Computed values

According to r2SCAN, TaCuSi2 (P4/nmm) has an imaginary dielectric function ε2 (interband only) at 3 eV of 19 and an imaginary dielectric function ε2 (interband only) at 5 eV of 15.
At the HSE06 level, Na4InSbO6 (C2) shows a calculated minimum vertical gap between the valence and conduction bands of 4.19 eV, a calculated electronic band gap Eg with SOC included of 4.10 eV and a calculated smallest same-k valence-to-conduction gap with SOC of 4.19 eV.
At the r2SCAN level, CaRhPtGa2 (P4/nmm) shows an average net Bader charge per Ca atom of 1.46 e, an average net Bader charge per Rh atom of -0.84 e, an average net Bader charge per Pt atom of -1.48 e and an average net Bader charge per Ga atom of 0.43 e.
According to r2SCAN+rVV10, Ag5SiTe6 (C2/m) has an average net Bader charge per Ag atom of 0.18 e, an average net Bader charge per Si atom of 0.64 e and an average net Bader charge per Te atom of -0.26 e.
According to r2SCAN+U, Pr2ZnMnO6 (C2/m) has an energy separation to the next valence band of the same spin of 0.02 eV.
According to r2SCAN, AcVO4 (I41/amd) has a mean atoms-in-molecules (AIM) basin volume for Ac of 21.2 Å3, a mean atoms-in-molecules (AIM) basin volume for V of 7.6 Å3 and a mean atoms-in-molecules (AIM) basin volume for O of 17.3 Å3.
According to HSE06, FrCoFeF6 (Imma) has a calculated minimum vertical gap between the valence and conduction bands of 3.22 eV and a calculated electronic band gap Eg with SOC included of 2.45 eV.
According to r2SCAN, Ti2FeCo3 (R-3m) has a shortest Fe–Co distance of 2.37 Å and a shortest Ti–Co distance of 2.77 Å.
According to r2SCAN+rVV10, HgCd2Te3 (Cc) has an elastic modulus c46 of -5.6 GPa.
According to r2SCAN, HfTaPd6 (P63/mmc) has an imaginary dielectric function ε2 (interband only) at 3 eV of 25 and an imaginary dielectric function ε2 (interband only) at 5 eV of 10.
According to r2SCAN, Mg5Zn3 (P63/mcm) has a hyperbolic spectral bandwidth Δ(ħω) of 0.00 eV and a mean imaginary part of the interband dielectric function from 800 to 2500 nm of 102.
At the r2SCAN level, HfTiFe (Imma) shows a number of 5d electrons per hafnium atom in filled states of 3.1, a hafnium 5d band centre (filled states only, Fermi level at zero) of -1.62 eV, a number of 3d electrons per titanium atom in filled states of 3.0, a titanium 3d band centre (filled states only, Fermi level at zero) of -1.47 eV, a number of 3d electrons per iron atom in filled states of 6.8 and an iron 3d band centre (filled states only, Fermi level at zero) of -2.12 eV.